Computed values

[DFT-LDA] WC (space group P63mc): density of states within about 0.2 eV of the Fermi energy = 0.240 states/eV per atom, average v_F = 3.691 10⁵ m/s
[r2SCAN meta-GGA] RuCoAl2 (space group P4/mmm), (001) plane strained biaxially by -0.8%: density of states within about 0.2 eV of the Fermi energy = 0.451 states/eV per atom, average v_F = 4.784 10⁵ m/s, E_strained − E_unstrained = 2.028 meV per atom, ⟨σ_∥⟩ (tension positive) = -3.028 GPa